{"compound": "amorphous SiO2 between TaN(001) electrodes with 4.0 more O per nm²", "system": "Ta atom (bonded to 1 O at 2.04 Å and 5 N at 2.07 to 2.31 Å; bonded to the added O; 2.1 Å into the electrode from the electrode's outer plane) at interstitial O (3.3 Å into the electrode from the electrode's outer plane) in a stack", "method": "PBEsol ΔSCF on r2SCAN geometries", "remark": "atoms' shifts narrowly missed their lab check; one small model of the interface; includes a wider rearrangement of the stack", "Fermi-referenced Ta 4f binding energy of the solid minus the vacuum-referenced value for TaF5 gas [eV]": -11.34, "shift in the tantalum 4f binding energy from its average in the interior of the electrode in the structure without the defect [eV]": 0.01, "Ta 4f ΔBE (initial-state part, ref. mean BE inside the electrode without the defect) [eV]": -0.11, "Ta 4f final-state shift vs. the mean peak position in the electrode interior in the absence of the defect [eV]": 0.12}
{"compound": "amorphous Ta2O5 film with TiN(001) top and bottom electrodes", "system": "Ta atom (bonded to 5 O at 1.94 to 2.23 Å and 1 N at 2.01 Å; 2.1 Å into the amorphous Ta2O5 from the electrode's outer plane) in a stack", "method": "PBEsol ΔSCF on r2SCAN geometries", "remark": "atoms' shifts narrowly missed their lab check; one small model of the interface; a final state screened by an electron from the metal, up to 1 eV under the poorly screened one; the oxide's binding energies are probably too high", "Fermi-referenced Ta 4f binding energy of the solid minus the vacuum-referenced value for TaF5 gas [eV]": -10.54}
{"compound": "amorphous Al2O3 film with TaN(001) top and bottom electrodes", "system": "mean line of the regular Ta atoms inside the electrode in a stack", "method": "PBEsol ΔSCF on r2SCAN geometries", "remark": "one small model of the interface; the stack has a lower, rebuilt form", "Fermi-referenced Ta 4f binding energy of the solid minus the vacuum-referenced value for TaF5 gas [eV]": -11.34}